compound & space group & case & theory & result \\
\hline
1T-platinum disulfide & P$\bar{3}$m1 & (10$\bar{1}$0) biaxial strain, ε = +3% & optB88-vdW & E$_{strain}$ 11.37 meV per atom; half-trace of the in-plane stress tensor (compression negative) 3.058 GPa \\
platinum(II) sulfide (PtS) & P4$_{2}$/m & under uniaxial strain of -1.5% in the [110] direction & GFN1-xTB (tight binding) & E$_{strain}$ 0.653 meV per atom; uniaxial tensile stress (negative in compression) -0.801 GPa \\
RbPBr$_{6}$ & C2/m & ε$_{biax}$ = +3% in the (001) plane, all other strains zero & LDA & E$_{strain}$ 4.643 meV per atom; half-trace of the in-plane stress tensor (compression negative) 0.737 GPa \\
GaAlB2N4 & Amm2 & -0.75% biaxial strain in the (001) plane & r²SCAN & E$_{strain}$ 1.619 meV per atom; half-trace of the in-plane stress tensor (compression negative) -3.827 GPa \\
InGaAl3P5 & Imm2 & +1% biaxial strain in the (001) plane, other dimensions held & GFN1-xTB (tight binding) & E$_{strain}$ 2.154 meV per atom; half-trace of the in-plane stress tensor (compression negative) 1.495 GPa \\
calcium hexafluorotitanate (CaTiF$_{6}$) & Fm$\bar{3}$m & under uniaxial strain of +2% in the [110] direction & LDA & E$_{strain}$ 0.543 meV per atom; uniaxial tensile stress (negative in compression) 0.639 GPa \\
zinc telluride (ZnTe) & P6$_{4}$22 & under uniaxial strain of -0.8% in the [1$\bar{1}$00] direction & r²SCAN & E$_{strain}$ 0.440 meV per atom; uniaxial tensile stress (negative in compression) -0.602 GPa \\
TiPtSi & F$\bar{4}$3m & (001) biaxial strain, ε = -0.5% & r²SCAN & E$_{strain}$ 0.653 meV per atom; half-trace of the in-plane stress tensor (compression negative) -1.147 GPa \\
rock-salt ZnO & Fm-3m & +1.5% biaxial strain in the (110) plane & PET-OMAD-S (machine-learned potential) & E$_{strain}$ 3.907 meV per atom; half-trace of the in-plane stress tensor (compression negative) 4.312 GPa \\
cadmium cyanamide (CdCN$_{2}$) & R$\bar{3}$m & (11$\bar{2}$0) biaxial strain, ε = +0.8% & TM & E$_{strain}$ 0.875 meV per atom; half-trace of the in-plane stress tensor (compression negative) 1.436 GPa \\
RbCaH2F & P4/mmm & +1.6% uniaxial strain along [100], other dimensions held & PBEsol & E$_{strain}$ 0.771 meV per atom; uniaxial tensile stress (negative in compression) 0.854 GPa \\
Al$_{3}$B$_{2}$P$_{3}$As$_{2}$ & R3m & ε$_{biax}$ = +1.5% in the (0001) plane, all other strains zero & PBEsol & E$_{strain}$ 5.228 meV per atom; half-trace of the in-plane stress tensor (compression negative) 3.071 GPa \\
In3AlPAs3 & R3m & -3% uniaxial strain along [1-100] & PBEsol & E$_{strain}$ 6.106 meV per atom; uniaxial tensile stress (negative in compression) -2.447 GPa \\
half-Heusler ZrCoAs & - & (001) biaxial strain, ε = +1.2% & SCAN0 & E$_{strain}$ 4.943 meV per atom; half-trace of the in-plane stress tensor (compression negative) 4.326 GPa \\
Si6CSn2Ge3 & C2 & -0.8% biaxial strain in the (001) plane & SevenNet-0 (machine-learned potential) & E$_{strain}$ 0.868 meV per atom; half-trace of the in-plane stress tensor (compression negative) -0.832 GPa \\
TiFeNiAl & F$\bar{4}$3m & (001) biaxial strain, ε = +1.5% & PET-OMat-S (machine-learned potential) & E$_{strain}$ 2.676 meV per atom; half-trace of the in-plane stress tensor (compression negative) 2.533 GPa \\
K$_{2}$Li$_{2}$TiSe$_{4}$ & C222 & +1.5% [100]/[001] shear strain & vdW-DF & E$_{strain}$ 0.239 meV per atom; shearing stress 0.175 GPa \\
AlIn$_{3}$NP$_{3}$ & Cm & +1.2% [100]/[010] shear strain & r²SCAN & E$_{strain}$ 0.309 meV per atom; shearing stress 0.387 GPa \\
Zr$_{2}$N$_{2}$S & P$\bar{3}$m1 & under uniaxial strain of -2.4% in the [0001] direction & MACE-MPA-0+D3(BJ) (machine-learned potential) & E$_{strain}$ 6.286 meV per atom; uniaxial tensile stress (negative in compression) -5.692 GPa \\
wolframite-type scandium tantalate & P2/c & under uniaxial strain of +2% in the [100] direction & r²SCAN & E$_{strain}$ 2.478 meV per atom; uniaxial tensile stress (negative in compression) 3.492 GPa \\
HgZn3SeTe3 & Pmm2 & +2.25% shear strain between [100] and [010] & LDA & E$_{strain}$ 0.641 meV per atom; shearing stress 0.333 GPa \\
RbKLi$_{2}$Se$_{2}$ & P4mm & (110) biaxial strain, ε = +1.5% & PBEsol+D3(BJ) & E$_{strain}$ 2.159 meV per atom; half-trace of the in-plane stress tensor (compression negative) 0.961 GPa \\
Ca$_{4}$AsSeSCl & I$\bar{4}$m2 & under uniaxial strain of +1% in the [100] direction & r²SCAN & E$_{strain}$ 0.831 meV per atom; uniaxial tensile stress (negative in compression) 1.037 GPa \\
cristobalite-type boron arsenate & - & (110) biaxial strain, ε = -2.4% & PET-MAD-S 1.6 (machine-learned potential) & E$_{strain}$ 5.579 meV per atom; half-trace of the in-plane stress tensor (compression negative) -3.303 GPa \\
W3MoS4Te4 & P3m1 & -2% biaxial strain in the (0001) plane & r2SCAN+D3(BJ) & E$_{strain}$ 12.40 meV per atom; half-trace of the in-plane stress tensor (compression negative) -4.784 GPa \\
Mg$_{2}$Pb$_{3}$S$_{3}$Se$_{2}$ & R$\bar{3}$m & ε$_{biax}$ = +2% in the (10$\bar{1}$0) plane, all other strains zero & PBEsol & E$_{strain}$ 8.105 meV per atom; half-trace of the in-plane stress tensor (compression negative) 2.637 GPa \\
CdHgSTe & R3m & (10$\bar{1}$0) biaxial strain, ε = -2.4% & rev-vdW-DF2 & E$_{strain}$ 6.002 meV per atom; half-trace of the in-plane stress tensor (compression negative) -1.345 GPa \\
MgZr$_{3}$ & I4/mmm & (001) biaxial strain, ε = +1.5% & HSE06 & E$_{strain}$ 4.591 meV per atom; half-trace of the in-plane stress tensor (compression negative) 2.128 GPa \\
YWN$_{3}$ & Pm & (001) biaxial strain, ε = +1.2% & r²SCAN & E$_{strain}$ 2.909 meV per atom; half-trace of the in-plane stress tensor (compression negative) 2.725 GPa \\
lithium niobate-type magnesium titanate & - & under uniaxial strain of -1% in the [11$\bar{2}$0] direction & LDA & E$_{strain}$ 0.815 meV per atom; uniaxial tensile stress (negative in compression) -2.605 GPa \\
Sc2CuAgSn2S6 & Cm & +2% uniaxial strain along [100], other dimensions held & PET-OMAD-S (machine-learned potential) & E$_{strain}$ 1.463 meV per atom; uniaxial tensile stress (negative in compression) 1.163 GPa \\
HfZrMn4 & F-43m & +1% uniaxial strain along [110], other dimensions held & PET-OMat-S (machine-learned potential) & E$_{strain}$ 0.778 meV per atom; uniaxial tensile stress (negative in compression) 1.737 GPa \\